{"compound": "calcite-type gallium borate", "method": "DFT (r2SCAN)", "theoretical minimum direct energy gap [eV]": 5.03}
{"compound": "beta-boron oxide", "space_group": "Cmc2_1", "measured": "B2O3 (amorphous): optical gap 7.2 eV (UV absorption edge)", "method": "hybrid DFT (HSE06)", "theoretical band gap [eV]": 10.63}
{"compound": "xifengite (Fe5Si3)", "system": "(10-12) surface plane", "method": "DFT (r2SCAN)", "surface energy σ [J m-2]": 1.80}
{"compound": "rhombohedral ScTiP2", "space_group": "R-3m", "method": "r²SCAN+rVV10", "atomic volume [A^3/atom]": 16.8}
{"compound": "orthorhombic CaTh2Sb3", "space_group": "Immm", "method": "DFT (r2SCAN)", "E_form [eV/atom]": -1.19}
{"compound": "orthorhombic SrCu3O4", "space_group": "Cmmm", "method": "hybrid DFT (HSE06)", "net magnetization [Bohr magnetons per atom]": 0.00}
{"compound": "monoclinic CuGaSnSeS3", "space_group": "C2/m", "system": "P substitutional on S (P_S)", "method": "r²SCAN, against HSE06's band edges", "donor energy level below the bottom of the conduction band [eV]": 0.47, "depth ΔE of the deepest defect level from the closer of Ec and Ev [eV]": 0.47, "energy of the defect's acceptor level (E_VBM = 0) [eV]": 0.78}
{"compound": "ScTi6Ru7", "space_group": "R-3", "system": "(10-10) surface", "method": "DFT (r2SCAN)", "work function [eV]": 4.07}
{"compound": "monoclinic B6N5", "space_group": "P2_1/c", "method": "DFT (r2SCAN)", "atomic volume [A^3/atom]": 9.3}
{"compound": "α-manganese telluride", "space_group": "P6_3/mmc", "measured": "ordered moment 5 μB (NiAs type, for Mn)", "method": "DFT (r2SCAN)", "largest local moment [μB]": 4.38, "μ0M [T]": 0.00, "energy of the lowest non-ferromagnetic order relative to the ferromagnetic state [meV per magnetic atom]": -151}
{"compound": "InGaAl2Te6", "space_group": "P1", "method": "derived from a search for surface states (r²SCAN)", "semilocal Eg(surface)/Eg(bulk) [%]": 88}
{"compound": "orthorhombic TiNi (nitinol)", "space_group": "Pnma", "measured": "TiNi (β, Pm-3m): density 6.5 g/cm³", "method": "DFT (r2SCAN)", "D_calc [g cm⁻³]": 6.57, "formation energy with respect to competing phases [meV/atom]": -27, "atomisation energy per atom [eV/atom]": 5.06, "total DOS at the Fermi energy [per eV per atom]": 0.69}